HfWS$_{2}$Te$_{2}$ [P3m1] by rVV10 -> density of states within about 0.2 eV of the Fermi level 0.301 states/eV per atom
Pb$_{2}$CdSnSe$_{4}$ [P2/m] by DFT-r2SCAN -> formation energy -0.6 eV/atom
Sn$_{3}$Ge$_{3}$Si$_{2}$ [P3m1] by DFT (LDA) -> density of states within about 0.2 eV of the Fermi level 0.056 states/eV per atom, shear modulus (Hill average) 41.45 GPa, Young's modulus (Hill average) 102.2 GPa, elastic constant C11 122.5 GPa, elastic constant C12 40.06 GPa, elastic constant C13 26.40 GPa
MgCd$_{2}$HgTe$_{4}$ [P-42m], at 1 GPa by SG4 (remark: without LO-TO splitting) -> highest zone-center phonon frequency 259 cm-1
InAl$_{4}$As$_{4}$Bi [R3m] by DFT-HSE06 -> calculated smallest direct gap 0.558 eV
IrPtNi$_{2}$Ge$_{2}$ [P4mm] by DFT-r2SCAN -> resistivity times mean free path, ρλ (along c) 15.35 10⁻¹⁶ Ω m²
CdPb$_{2}$Se$_{3}$ [P-3m1] by SevenNet-l3i5 (machine-learned potential) -> lowest optical phonon at the zone centre (negative if imaginary) 37.60 cm⁻¹
RbKAuP [P2$_{1}$/m] by BEEF-vdW (remark: without LO-TO splitting) -> highest zone-center phonon frequency 280 cm-1
MgNbVO2F8 [Cm], +1.2% uniaxial strain along [100] by LDA+U -> volume 13 Å³/atom
double perovskite Ba$_{2}$LuNbO$_{6}$ by DFT-HSE06 -> calculated smallest direct gap 4.595 eV
ZrNb$_{3}$N$_{4}$ [I4/mmm] by SG4 -> calculated band gap 0.0 eV
WPt$_{2}$Ni [I4/mmm] by PET-OMat-S (machine-learned potential) -> shear modulus (Hill average) 96.47 GPa, Young's modulus (Hill average) 257.6 GPa, elastic constant C11 330.0 GPa, elastic constant C12 239.1 GPa, elastic constant C13 212.9 GPa, elastic constant C33 358.2 GPa
Zr$_{2}$GaSb$_{3}$ [P-4m2], shear strain of +3.6% between the [100] and [001] directions by DFT-PBEsol (remark: without LO-TO splitting) -> highest zone-center phonon frequency 210 cm-1
Zn7S3Te4 [Imm2] by DFT-r2SCAN -> lowest optical phonon at the zone centre (negative if imaginary) 38.10 cm⁻¹
Pb2CdSn2S5 [R-3m] by DFT-PBEsol -> bulk modulus 64 GPa
ScIn$_{2}$ [P6/mmm] by DFT-PBEsol -> resistivity times mean free path, ρλ (in the basal plane) 21.21 10⁻¹⁶ Ω m², resistivity times mean free path, ρλ (along c) 12.65 10⁻¹⁶ Ω m²